Crystal & Symmetry & Case & Theory & Calculated energy gap [eV] & experiment \\
\hline
L10 PtNi & #123 & - & PBEsol+SOC & 0.00 & Pt0.5Ni0.5 (alloy, disordered fcc, Fm-3m): band gap = 0 eV (a metal, no gap) \\
Hf$_2$SnGeO$_8$ & #65 & lattice parameters set to Hf$_2$TiGeO$_8$ values & GW (G0W0@r2SCAN) & 4.34 & - \\
TeO$_2$ & #135 & - & M11 & 10.39 & TeO2 (amorphous): optical gap = 3.79 eV (UV optical absorption) \\
Be$_2$SnPbAs$_4$ & #82 & - & PBEsol & 0.00 & - \\
Ru$_6$Co$_6$CuNi$_3$ & #42 & - & LDA & 0.00 & - \\
C$_{10}$H$_4$Cl$_2$N$_2$S & #2 & external pressure of 3 GPa & HSE06+D3 & 2.02 & - \\
Co3Pd2Ge3 & P3m1 & on the lattice of Co3Pd2Ni3 & HSE06 & 0.00 & - \\
CoCrS2Br2 & - & sheet & HSE06 & 1.40 & - \\
Ti4FeAl2O & P-3m1 & - & HSE06 & 0.00 & - \\
CoNiFeCu & #25 & - & PBEsol & 0.00 & - \\
NbWGe$_2$Si$_2$ & #12 & (001) plane strained biaxially by -1.6% & revTPSS & 0.00 & - \\
Ag$_4$Y$_3$SbO$_4$S$_4$ & #107 & - & vdW-DF-cx & 1.46 & - \\